DFT results

With ωB97M-V/SMD//B3LYP-D4, we obtain for the splitting of WO<sub>2</sub>(OH)-OWO<sub>2</sub>OH (WO<sub>3</sub> model cluster) at the W–O bond by H<sub>2</sub>O<sub>2</sub> (its O–O bond remaining unbroken) under aqueous conditions (with 3 extra explicit water molecules and 1 M etchant, route where the new group first attaches to the metal) (remark: this method missed its lab check; the metal has fewer neighbors than in many solids, so may react far more easily than its film; the metal may hold too few waters; ωB97M-V's barriers on metals are below measured ones; forms with a further bridge, which can be much lower, were left out) a gas-phase electronic part of the Gibbs energy barrier at 25 °C of 179.0 kJ/mol, a continuum solvation part of the Gibbs energy barrier at 25 °C of -114.8 kJ/mol, a zero-point part of the Gibbs energy barrier at 25 °C of -7.6 kJ/mol, a thermal enthalpy part of the Gibbs energy barrier at 25 °C of -3.2 kJ/mol and an entropic (-TΔS) part of the Gibbs energy barrier at 25 °C of 4.9 kJ/mol.

With r2SCAN, we obtain for La segregated to the coincidence interface between Mo(001) and TiN(001) (A = 0.79 nm² per solute, coincidence lattice of 8:9 surface meshes, azimuthal rotation 45°, TiN strained by -0.7% and -0.7%) (remark: not checked against measurements; an idealized interface, with no sites tried inside the TiN) a free-surface segregation energy from a substitutional site in bulk Mo (negative if bound) (solute on the TiN fracture surface) of -1.87 eV.

With r2SCAN, we obtain for an O atom (bonded to 4 Zn; 2.89 Å from the defect) at an O vacancy holding one H (charge -1; as H on metal; the missing O was bonded to 4 Zn; nearest metals Zn at 1.9 Å, Zn at 2.0 Å, Zn at 2.1 Å, Zn at 2.2 Å and Zn at 3.4 Å) in amorphous gallium zinc oxide with an atomic Ga:Zn ratio of 1:5 (remark: such values missed their lab check; a learned potential made the glass; it may ionize in a larger cell; metals trap two of the electrons, and in HSE06 such forms are almost never as stable as charge +1) a quadrupole coupling C_Q of ¹⁷O of 0.67 MHz and a field-gradient asymmetry η of 0.26.

Calculations on the substitutional-interstitial Mn-O pair (Mn on the Cu site) in Cu (copper) (Fm-3m) (108-atom host supercell) with RPBE on rescaled r2SCAN geometries (remark: not checked against measurements; only an order of magnitude, with no vibrational entropy) yield a log10 of the equilibrium pairing constant (the pairs' concentration over the product of the lone atoms', all per host atom, in dilute solution at 100 °C) of 7.3 and a log10 of the equilibrium pairing constant (the pairs' concentration over the product of the lone atoms', all per host atom, in dilute solution at 400 °C) of 4.4.

With HISS, we obtain for Fe substituting for Zr in monoclinic zirconia (total magnetic moment 4 μB for q = 0 and 5 μB for q = -1) (remark: the spin is unsure; such barriers missed their lab check, and real ones can be far lower) a classical capture barrier from the configuration-coordinate curves (electron capture at charge 0) of 2.09 eV.

Calculations on GaAlAs<sub>2</sub>:Zn (P-4m2, [Zn] = 6.8×10²⁰ cm⁻³, 6.25% of Ga sites) (ordered alloy, neutral dopants in a periodic supercell, undoped r2SCAN lattice parameters, without SOC) with HSE06 on r2SCAN geometries (remark: this method missed its lab check) yield a rise of the absorption edge (undoped host with as many holes in rigid bands) of 0.254 eV, an optical effective mass (undoped host with as many holes in rigid bands) of 0.470 m_e and a unscreened plasma energy (undoped host with as many holes in rigid bands) of 1.42 eV.

Calculations on a parallel bilayer of Bi2SeTe2 sliding from AbCaB CaBcA to AbCaB AbCaB stacking (stacking sequence read from the bottom up, capital letters denote anions) with LDA (remark: not checked against measurements; the LDA lacks long-range dispersion) yield an interlayer binding energy (in AbCaB CaBcA stacking) of 17.73 meV/Å².

With TASK, we obtain for C on O's site with added H near the interface of amorphous Al2O3 on amorphous InGa3Zn2O8 (5.9 Å into the amorphous InGa3Zn2O8 from interface 1) (remark: one site in one model; a metastable level in HSE06; the glass itself may hold the carrier; includes a wider rearrangement of the stack; the same calculation in HSE06 missed its lab check) a transition level above valence band of amorphous InGa3Zn2O8 (+3/+2) of 2.20 eV.

Calculations on SiH(CH<sub>3</sub>)<sub>3</sub>* dissociation into SiH(CH<sub>3</sub>)<sub>2</sub>* and CH<sub>3</sub>* on F-precovered Mo(110) (10.7 F/nm²) (surface cell area 1.12 nm²) with optB88-vdW//rev-vdW-DF2 (remark: the same calculation in rev-vdW-DF2 missed its lab check on clean surfaces' barriers; the layer has a lower arrangement that the search missed; the layer rearranges into a higher form than its reference, and a lower one may exist; only an estimate, as no saddle converged) yield an energy of the transition state relative to the gas-phase reactant of 0.34 eV.

Calculations on the transition state of the gas-phase oxygen transfer Mo(EtCp)2 + N2O → MoO(EtCp)2 + N2 (singlet PES) with ωB97X-D3(BJ) yield a N-O distance (breaking bond) of 2.00 Å, a N-O Mayer bond order (breaking bond) of 0.34, a Mo-O distance (forming bond) of 1.91 Å and a Mo-O Mayer bond order (forming bond) of 1.27.

With PBE0-D3(BJ)/SMD//B3LYP-D4 with 12 explicit outer waters, we obtain for the aqueous half-reaction [WO3F(OH)]²⁻ + H2O + H⁺ + e⁻ ⇌ [WOF(OH)4]²⁻ (remark: the method's mean absolute error on like measurements is 0.19 V) a standard reduction potential vs SHE of -0.64 V.

With r2SCAN, we obtain for a Ga atom (bonded to 4 O; 3.79 Å from the defect) at an O vacancy (charge +2; the missing O was bonded to 2 Ga; nearest metals Ga at 1.6 Å, Ga at 2.7 Å, Zn at 2.8 Å, Ga at 3.1 Å and In at 3.5 Å) in a-InGaZnO (In:Ga:Zn = 1:3:2) (remark: not checked against measurements; a learned potential made the glass; includes a lasting rearrangement of the glass; without the cell's charged background, about 0.2 eV higher per unit of positive charge; with the core hole its sign may differ) an initial-state Ga 1s binding-energy shift (relative to its element's mean in the defect-free film) of 0.42 eV and an initial-state Ga 1s binding-energy shift (relative to the same atom without the defect) of 0.15 eV.